Computed values

- bare Ta(110) surface, N atom (in C6H18N3Si; bonded to 2 C and Si) of reacted SiH(NMe2)3 (split into C6H18N3Si (on Ta) and H (on Ta)), areal coverage of 0.81 per square nanometer: r2SCAN ΔSCF on r2SCAN+rVV10 geometries (remark: its lab check passed, but had no case like this; other products may be lower) N 1s core-level binding energy relative to EF (calibrated against one experimental peak) 398.51 eV
- GaP, Li_i center: r2SCAN meta-GGA Q_Bader(Li), q = +1 0.86 e
- protonolysis reaction Ti(NH2)I3(g) + NH3(g) → Ti(NH2)2I2(g) + HI(g): PW6B95-D3(BJ)//ωB97X-D3(BJ) (remark: the same calculation in ωB97M-V missed its lab check on transition metals' reaction enthalpies) heat of reaction ΔH at 298 K 62.5 kJ mol⁻¹
- Al2O3 (amorphous, 7.2 surface OH per nm²), adsorbed product of the step O-H* + TiCl4 → O-TiCl3* + HCl, areal coverage of 0.90 per square nanometer: r2SCAN on r2SCAN+rVV10 geometries (remark: one small patch, and a learned potential made the glass; the surface is metastable, as it has a lower form; the product may have lower forms) ΔVL on adsorption with respect to the adsorbate-free substrate 0.61 eV
- Mo3Al (Pm-3n), Ti on Mo's site: optB86b-vdW on r2SCAN geometries (remark: not checked against measurements) Ti impurity formation energy, referenced to bulk Ti and bulk Mo -0.42 eV
- gas-phase dissociative electron attachment e⁻ + PtMe3(NH2) → PtMe3 + NH2⁻: ωB97M-V//ωB97X-D3(BJ) (remark: not checked against measurements) thermodynamic threshold energy at 0 K 1.87 eV
- Pt (Fm-3m), He interstitial at the (1/2)⟨110⟩ dislocation of 60° character, b = 1/2⟨110⟩, line direction ⟨110⟩, slip plane (111), defect spacing of 8.3 Å along the line: DFT (PBEsol) bulk value of the shortest He bond length 1.98 Å, net charge on the helium atom from Löwdin population analysis, in the bulk 0.09 e
- TiAl3 (I4/mmm), Os_Al center, lowest-energy inequivalent site: r2SCAN meta-GGA (remark: not checked against measurements) Os impurity formation energy, referenced to bulk Os and bulk Al 0.46 eV
- O vacancy with 2 N in place of 2 O beside it near the interface of amorphous Al2O3 on β-Ga2O3(-201), site 1.1 Å deep in the β-Ga2O3 layer from interface 1: HSE06 hybrid DFT (remark: one site in one model; the defect moves or rebonds away from this site; this method missed its lab check) isotropic hyperfine coupling constant A_iso of the 14N nucleus with the most spin density, charge state +1 31.3 MHz
- amorphous In-Ga-Zn oxide (In:Ga:Zn = 5:1:3), Ga atom (bonded to 4 O; 2.89 Å from the defect) at an O vacancy with one H 2.4 Å away (charge -1; as H on metal; the missing O was bonded to 2 In, 1 Ga and 1 Zn; the metals nearest to the vacant site are In at 1.5 Å, In at 1.8 Å, Zn at 2.6 Å, Ga at 2.9 Å and Zn at 3.7 Å): LAK on r2SCAN geometries (remark: such values missed their lab check; a learned potential made the glass; it may ionize in a larger cell; metals trap two of the electrons, and in HSE06 such forms are almost never as stable as charge +1) ⁷¹Ga quadrupole coupling constant (C_Q) 20.0 MHz
- monoclinic HfO2, (F_O–Zr_Hf) defect complex, charge -1, on the O site with 3 Hf at 2.04 to 2.14 Å, atom: Zr with 6 O at 2.10 to 2.30 Å and 1 F at 2.26 Å, part of the defect: HSE06 ΔSCF on r2SCAN geometries (remark: such values missed their lab check, which had only other elements) Zr 3d binding energy minus that of zirconium substituting for hafnium in charge state 0 -2.93 eV
- P-4m2 phase of GaAlAs2 in which magnesium substitutes for 12.5% of the aluminum atoms (1.4×10²¹ dopants per cm³), ordered alloy, neutral dopants in a periodic supercell, undoped r2SCAN lattice parameters, without SOC: TASK on r2SCAN geometries (remark: not checked against measurements) Fermi velocity relative to that of the undoped band, corrected for supercell zone folding 0.92, Fermi-surface spectral weight of the unfolded band 81 %, projection of the band onto Mg atoms at the Fermi surface 1.2 %, band weight on replaced host atom (undoped, at FS) 1.0 %
- Si-doped AlSb (F-43m, 6.25% of Al sites substituted, 1.1×10²¹ cm⁻³), periodic doping, neutral charge state, lattice vectors held at pristine r2SCAN+rVV10 values, SOC off: HSE06 on r2SCAN geometries (remark: not checked against measurements; its carriers are neither clearly free nor bound) change in VBM energy due to doping, with the host atom cores as reference -0.046 eV, fraction of spectral weight preserved at the valence band edge 99 %, Si contribution to the valence band maximum 0.7 %
- aqueous-phase Si–N bond breaking by HF in silicon nitride modeled by the SiF3-N(SiH3)2 cluster, 4 extra explicit H2O, [etchant] = 1 M, associative pathway: LC-ωPBE-D3(BJ)/SMD//B3LYP-D4 (remark: this method missed its lab check; the change with temperature is unreliable; rough, as its top isn't a saddle; ωB97M-V's Si-N barriers are far below those from measured etch rates) log10 k (Eyring, per bond, k in s⁻¹, 80 °C, 1 M etchant) 6.1
- reaction CuI* + H* → Cu* + HI* on Al/Cu-terminated η2-CuAl(001) (axes b < c < a): harmonic transition-state theory on RPBE//rev-vdW-DF2 (remark: no saddle, and the path may rise further) log10 k_fwd (s⁻¹ per site, unit coverages) at 200 °C -7.7, log10 k_fwd (s⁻¹ per site, unit coverages) at 300 °C -4.1, log10 k_fwd (s⁻¹ per site, unit coverages) at 400 °C -1.6, log10 of the reverse reaction rate per site in s⁻¹ at unit coverages and 300 °C 12.8
- Mg3CdTe4 (P-43m), F_Te center, alloy with ordered site occupancies: DD-RSH-CAM (remark: this method missed its lab check) highest thermodynamically stable charge state 1 e, lowest value of q among the stable charge states -1 e
- β-Si3N4(0001) with 6.0 NH2 and 6.0 NH per nm², reaction N-SiI3* + NH3 → N-SiI2(NH2)* + HI (co-reactant's ligand exchange; following N-H* + SiI4 → N-SiI3* + HI; the grafted Si is bonded to one NH of the surface), 1.50 nm² cell: HSE06-D3(BJ)//r2SCAN+rVV10 computed thin-slab Eg including surface states prior to reaction 3.13 eV, E_HOMO − E_vac of the slab before the reaction step -5.52 eV, lowest unoccupied orbital energy of the unreacted slab on the vacuum scale -2.39 eV, computed thin-slab Eg including surface states after reaction and desorption of any gaseous byproduct 4.07 eV, highest occupied level of the slab relative to the vacuum level after the reaction and removal of any gaseous product -5.55 eV, position of the reacted slab's lowest empty electronic state relative to E_vac after release of any product gas -1.47 eV
- NH3-mediated Si–N bond hydrolysis in Si(CH2SiH3)(OH)2–NHSiH3 (SiCN cluster model) in water, 3 extra explicit H2O, [etchant] = 1 M, associative pathway: r2SCAN-D4/SMD//B3LYP-D4 (remark: this method missed its lab check; ωB97M-V's Si-N barriers are far below those from measured etch rates) Δ‡G at 25 °C (greatest increase from the reactants or any preceding local minimum) 60.1 kJ mol⁻¹, log10 k (Eyring, per bond, k in s⁻¹, 25 °C, 1 M etchant) 2.3
- H_i near the a-HfO2/a-Al2O3 interface, 1.1 Å from interface 1 in a-Al2O3, bonded to 1 O for q = +1 and to 1 Al + 1 Hf for q = -1: HSE06 hybrid DFT (remark: one site in one model; its depth differs with its charge) total spin magnetization in charge state +1 0.00 μ_B, d(H–O), shortest bond of the H atom, q = +1 0.982 Å, IAO partial charge on H (charge state +1) 0.36 e
- a-In2O3, In atom (bonded to 5 O; 3.20 Å from the defect) (the lower in coupling of 2 such) at interstitial H (charge -1; as H on metal; nearest metals In at 1.8 Å, In at 2.0 Å, In at 3.1 Å, In at 3.2 Å and In at 3.2 Å): LAK on r2SCAN geometries (remark: such values missed their lab check, which had only other elements; a learned potential made the glass; usually not the lowest form at this charge; the sign means little, as η is near 1) nuclear quadrupole interaction constant C_Q(¹¹⁵In) -229 MHz
- MgZnSe2 (P-4m2), P_Mg center, alloy with ordered site occupancies: r2SCAN+rVV10 r_min(P–Se), charge state q = +3 2.26 Å, off-center displacement of P (charge state +3) 0.01 Å, r_min(P–Se), charge state q = 0 2.41 Å, off-center displacement of P (charge state 0) 1.11 Å, r_min(P–Se), charge state q = -1 2.43 Å, off-center displacement of P (charge state -1) 0.92 Å
- gas-phase silylation YCp3 + SiH4 → Y(SiH3)Cp2 + CpH: r2SCAN-D4//ωB97X-D3(BJ) (remark: not checked against measurements; the saddle lies below the separated products) ΔH‡(298 K) relative to separated reactants on the singlet surface 97.5 kJ mol⁻¹
- Rh (Fm-3m), Al_Rh + H_i defect complex, supercell with 108 lattice sites: r2SCAN meta-GGA pair separation r(Al–H) for the most stable structure identified 3.30 Å
- CCCH2O* → CH2CC* + O* on Ir(100): r2SCAN+rVV10//rev-vdW-DF2 (remark: the same calculation in rev-vdW-DF2 missed its lab check) forward barrier Ea,fwd, referenced to the adsorbed reactant 0.92 eV